First-principles data

amorphous InGaZnO4 of low density (4.75 g/cm³), Zn atom (neighbours O at 1.83, 1.90 and 2.06 Å; nearest metal In at 2.86 Å), defect-free, quenched sample 6 / r2SCAN (remark: not checked against measurements; a learned potential made the glass) / initial-state chemical shift of the Zn 1s binding energy from its mean in the defect-free film 0.58 eV
quartz (SiO2) in #154, point defect Au_i, charge-state-specific ground-state geometry / HSE06 (remark: the supercell may bias an open shell's anisotropy; not checked against measurements) / rate of change of the formation energy with equibiaxial tensile strain in (001), charge +2, Fermi level at the top of the valence band -49 meV/% / rate of change of the formation energy with uniaxial-stress tensile strain along [100], q = +2, Fermi energy at the valence band edge, lowest value over orientations -39 meV/% / formation energy change per unit tensile strain under [100] uniaxial stress, highest value over orientations, q = +2, EF at the valence band maximum 7 meV/%